* In2O3 with an amorphous structure, In atom (with a share of the trapped electrons; neighbours O at 2.16, 2.17, 2.18 and 2.26 Å; nearest metal In at 2.92 Å; 2.58 Å from the defect) at interstitial H (charge -1; as a hydroxyl; nearest metals In at 2.6 Å, In at 2.7 Å, In at 2.7 Å, In at 2.7 Å and In at 2.9 Å): r2SCAN ΔSCF (remark: not checked against measurements; a learned potential made the glass; it may ionize in a larger cell; metals trap two of the electrons, and in HSE06 such forms are almost never as stable as charge +1; without the cell's charged background, about 0.2 eV higher per unit of positive charge) In 3d core-level binding energy shift relative to the In average in the defect-free film -0.32 eV
* the gas-phase ligand exchange RhH(CO)4 + Ga(CH3)3 → Rh(CH3)(CO)4 + GaH(CH3)2: ωB97M-V//ωB97X-D3(BJ) (remark: not checked against measurements) ΔrH(298 K) 65.0 kJ/mol, Gibbs free energy of reaction at 100 °C and 1 bar 66.9 kJ/mol, Gibbs free energy of reaction at 200 °C and 1 bar 67.1 kJ/mol, Gibbs free energy of reaction at 300 °C and 1 bar 67.2 kJ/mol, Gibbs free energy of reaction at 400 °C and 1 bar 67.2 kJ/mol
* SiH2I on CoSi(100) with mixed Co/Si termination and a Me-amd precoverage of 3.2 per nm², 1.56 nm² cell, Me-amd: N,N'-dimethylacetamidinate: r2SCAN+rVV10//rev-vdW-DF2 (remark: the same calculation in rev-vdW-DF2 missed its lab check on clean surfaces; the layer has a lower arrangement that the search missed; the slab's lower magnetic state isn't used) formation energy (gas-phase references: SiH4, HI, H2) -1.72 eV
* amorphous Si3N4 (NH2: 4.3 nm⁻², NH: 4.3 nm⁻²), Si atom (in a molecule with no bond to the surface; bonded to N and 3 C) of intact adsorbed SiMe3(NMe2), coverage 0.86 × 10¹⁴ cm⁻²: PBEsol ΔSCF on r2SCAN+rVV10 geometries (remark: its lab check passed, but had no case like this; one small patch, and a learned potential made the glass; the surface is metastable, as it has a lower form) Si 2p3/2 binding energy (referenced to the vacuum level of the adsorbate-free surface, calibrated to one measured line) 105.22 eV, silicon 2p3/2 core-electron binding energy shift (ΔCEBE) from the same level in the substrate 0.11 eV
* C diffusion along the bcc Ta Σ3[1-10](111) STGB: GGA-PBEsol (remark: the same calculation in r2SCAN missed its lab check) relative stability of substitutional C (energy above the lowest-energy C state there) 0.41 eV, energy penalty for interstitial occupancy by C relative to its most stable state there 0.00 eV
* diamond cubic Si (Fd-3m), Sn on Si's site next to interstitial Ni, net spin 1 μB at charge +1 and 0 μB at charge 0: DD-r2SCAN (remark: the pair isn't bound at some charges; such values missed their lab check) vertical optical emission energy, conduction band to defect, charge +1 before capture 0.97 eV, vertical photoionization energy for electron emission from charge state 0 1.13 eV, E_opt (vertical), hole photoionization to the valence band from charge +1 0.18 eV
* As3≡Ga• dangling bond near the Al2O3/In0.5Ga0.5As(110) interface, 1.2 Å into the In0.5Ga0.5As from interface 1, the upper (110) face of In0.5Ga0.5As against Al2O3, total charge 0, reaction: Ga• + NH3 → Ga-NH2 + H: HSE06 + transition-state theory with a kT/h prefactor (remark: one path at one site in one model; the dangling bond's spin starts on another atom; the released atom ends up bonded, not free; not checked against measurements) log10 kf (kf in s⁻¹, ZPE-corrected) at 125 °C 0.9, log10 kf (kf in s⁻¹, ZPE-corrected) at 400 °C 6.0, log10 k_−1 (k_−1 in s⁻¹, reverse step, ZPE-corrected) at 125 °C -9.2, log10 k_−1 (k_−1 in s⁻¹, reverse step, ZPE-corrected) at 400 °C 0.1
* amorphous multicomponent oxide with In, Ga and Zn cations in a mole ratio of 5:1:6, O atom (neighbours Zn at 2.01 Å (which has 4 O), Zn at 2.03 Å (4 O), In at 2.04 Å (5 O), In at 2.18 Å (6 O)), melt-quench model no. 7, without defects: r2SCAN meta-GGA (remark: not checked against measurements; a learned potential made the glass) initial-state O 1s core-level binding energy shift relative to the O average in the defect-free film 0.08 eV